DFT results

AgZn₅ (P6̄2m, #189)
functional: DFT (PBEsol)
intrinsic resistivity at 300 K: 6 μΩ·cm

HfRuIr₆ (P4/mmm, #123)
functional: DFT (PBEsol)
intrinsic resistivity at 300 K: 15 μΩ·cm

CaYSe₂ (R3̄m, #166)
functional: DFT (PBEsol)
intrinsic resistivity at 300 K: 25 μΩ·cm

ZrNiCuAl (F4̄3m, #216)
functional: DFT (PBEsol)
intrinsic resistivity at 300 K: 39 μΩ·cm

InTiZnGa (Pmmm, #47)
functional: r2SCAN meta-GGA
intrinsic resistivity at 300 K: 10 μΩ·cm

TaRu₃RhAl₃ (Amm2, #38)
functional: DFT (PBEsol)
intrinsic resistivity at 300 K: 11 μΩ·cm

ScRhPtPd (Pmmm, #47)
functional: r2SCAN meta-GGA
intrinsic resistivity at 300 K: 17 μΩ·cm

SrAu₂MgSn (I4̄m2, #119), lattice parameters set to SrAu₂ZnSn values
functional: r2SCAN meta-GGA
intrinsic resistivity at 300 K: 23 μΩ·cm

Mg2AuCu3 (R-3m)
functional: DFT (PBEsol)
intrinsic resistivity at 300 K: 9 μΩ·cm

Mg₂AuRh (P4/mmm, #123)
functional: DFT (PBEsol)
intrinsic resistivity at 300 K: 7 μΩ·cm

TaNbCSn (P3̄m1, #164)
functional: r2SCAN meta-GGA
intrinsic resistivity at 300 K: 17 μΩ·cm

LuTiN₂ (R3̄m, #166)
functional: r2SCAN meta-GGA
intrinsic resistivity at 300 K: 19 μΩ·cm